{"compound": "monoclinic HfO₂ (010)", "space_group": "P2₁/c, monoclinic", "system": "5.2 Å slab", "method": "SevenNet-l3i5+D3(BJ) (machine-learned potential)", "remark": "doubtful: the cell's symmetry or starting geometry may have kept it from a lower structure", "E_surf [J/m²]": 2.59}
{"compound": "Ru₂CSi (100)", "space_group": "P2₁, monoclinic", "system": "4.4 Å slab", "method": "PBE", "remark": "doubtful: it includes the strain energy of another functional's geometry", "E_surf [J/m²]": 1.76}
{"compound": "orthorhombic PdSe2", "space_group": "Pbca", "system": "(100) surface, 12.6 Å film", "method": "PBE", "E_surf [J/m²]": 0.22}
{"compound": "MoWN2", "space_group": "P-6m2", "system": "(11-20) surface, 7.1 Å film", "method": "PBEsol", "E_surf [J/m²]": 2.24}
{"compound": "nisbite (NiSb₂)", "system": "(010)-oriented surface, 12.8 Å slab", "method": "PBE", "E_surf [J/m²]": 0.75}
{"compound": "Ti₂NbN₃ (001)", "space_group": "I4/mmm, tetragonal", "system": "19.2 Å slab", "method": "PET-OMAD-S (machine-learned potential)", "E_surf [J/m²]": 1.32}
{"compound": "MoP (112̄0)", "space_group": "P6̄m2, hexagonal", "system": "11.3 Å slab", "method": "LDA", "remark": "doubtful: it includes the strain energy of another functional's geometry", "E_surf [J/m²]": 2.90}
{"compound": "Co", "space_group": "Fm-3m", "system": "(111) surface, 8.0 Å film", "measured": "Co (Fm-3m): mean surface energy 1.95 J/m² (solid at melting point)", "method": "PBEsol", "E_surf [J/m²]": 2.44}
{"compound": "InGaAs₂ (100)", "space_group": "Pmn2₁, orthorhombic", "system": "4.1 Å slab", "method": "PBEsol", "E_surf [J/m²]": 0.45}
{"compound": "InGaTe₂ (112̄0)", "space_group": "R3̄m, rhombohedral", "system": "4.3 Å slab", "method": "PBEsol", "E_surf [J/m²]": 0.27}
{"compound": "AuCuSn₂ (101̄0)", "space_group": "P3̄m1, trigonal", "system": "14.7 Å slab", "method": "PET-OMat-S (machine-learned potential)", "E_surf [J/m²]": 0.61}
{"compound": "C54-TiSi₂ (010)", "system": "8.2 Å slab", "method": "PBE", "remark": "doubtful: it includes the strain energy of another functional's geometry", "E_surf [J/m²]": 1.89}
{"compound": "In₅GaN₆ (101̄0)", "space_group": "P31m, trigonal", "system": "15.6 Å slab", "method": "r²SCAN", "E_surf [J/m²]": 1.56}
{"compound": "VMoN₂ (101̄0)", "space_group": "P3̄m1, trigonal", "system": "7.2 Å slab", "method": "PBEsol", "E_surf [J/m²]": 2.44}
{"compound": "KAg₃Se₂ (110)", "space_group": "C2/m, monoclinic", "system": "8.5 Å slab", "method": "SCAN", "remark": "doubtful: it includes the strain energy of another functional's geometry", "E_surf [J/m²]": 0.26}
{"compound": "fcc Au (311)", "system": "11.1 Å slab", "measured": "Au (Fm-3m): mean surface energy 1.41 J/m² (near melting point)", "method": "r2SCAN+D4", "remark": "doubtful: it includes the strain energy of another functional's geometry", "E_surf [J/m²]": 1.29}
{"compound": "TiMo (010)", "space_group": "Cmmm, orthorhombic", "system": "18.4 Å slab", "method": "LDA", "E_surf [J/m²]": 2.52}
{"compound": "clausthalite (PbSe)", "system": "(110)-oriented surface, 13.2 Å slab", "method": "r²SCAN", "E_surf [J/m²]": 0.34}
{"compound": "wurtzite ZnO (101̄0)", "space_group": "P6₃mc, hexagonal", "system": "5.6 Å slab", "method": "PET-OMAD-S (machine-learned potential)", "E_surf [J/m²]": 0.92}
{"compound": "Cu2Sb-type MnAlGe (100)", "space_group": "P4/nmm, tetragonal", "system": "9.6 Å slab", "method": "PET-OMat-S (machine-learned potential)", "E_surf [J/m²]": 1.34}
{"compound": "Na₃VO₄ (100)", "space_group": "I4̄2m, tetragonal", "system": "7.5 Å slab", "method": "PBEsol", "E_surf [J/m²]": 0.82}
{"compound": "CsNbF₆ (112̄0)", "space_group": "R3̄, rhombohedral", "system": "4.0 Å slab", "method": "PET-MAD-S 1.6 (machine-learned potential)", "E_surf [J/m²]": 0.15}
{"compound": "AlGaP₂ (112̄0)", "space_group": "P3m1, trigonal", "system": "7.8 Å slab", "method": "PBE", "E_surf [J/m²]": 0.72}
{"compound": "TiCo", "space_group": "Pm-3m", "system": "(110) surface, 12.5 Å film", "method": "optB88-vdW", "remark": "doubtful: it includes the strain energy of another functional's geometry", "E_surf [J/m²]": 1.90}
{"compound": "α′-Ag₃In (111)", "system": "9.8 Å slab", "method": "LDA (VWN)", "remark": "doubtful: it includes the strain energy of another functional's geometry", "E_surf [J/m²]": 1.02}
{"compound": "W₂C (001)", "space_group": "Pbcn, orthorhombic", "system": "10.4 Å slab", "method": "PET-OMat-S (machine-learned potential)", "E_surf [J/m²]": 2.98}
{"compound": "Na₂Au (101)", "space_group": "I4/mcm, tetragonal", "system": "10.9 Å slab", "method": "vdW-DF-cx", "remark": "doubtful: it includes the strain energy of another functional's geometry", "E_surf [J/m²]": 0.56}
{"compound": "Sc₂Al (101̄0)", "space_group": "P6₃/mmc, hexagonal", "system": "8.4 Å slab", "method": "r²SCAN", "E_surf [J/m²]": 1.52}
{"compound": "fcc Fe (001)", "system": "3.5 Å slab", "measured": "Fe (γ, Fm-3m): mean surface energy 2.15 J/m² (high temperature, near melting point)", "method": "PW91", "remark": "not the ground state; doubtful: it includes the strain energy of another functional's geometry", "E_surf [J/m²]": 2.01}
{"compound": "InGaAl₂Sb₄ (010)", "space_group": "Cm, monoclinic", "system": "6.6 Å slab", "method": "MACE-MPA-0 (machine-learned potential)", "E_surf [J/m²]": 0.44}
{"compound": "Mg3Sc", "space_group": "Pm-3m", "system": "(111) surface, 5.2 Å film", "method": "PET-MAD-S 1.6 (machine-learned potential)", "E_surf [J/m²]": 0.87}
{"compound": "In₃Al₂As₂Sb₃ (100)", "space_group": "Imm2, orthorhombic", "system": "6.7 Å slab", "method": "PBE", "E_surf [J/m²]": 0.47}